Computed values

Be$_{2}$SnSiP$_{4}$ (space group I$\bar{4}$)
functional: PBEsol
electron band mass: 0.32 m_0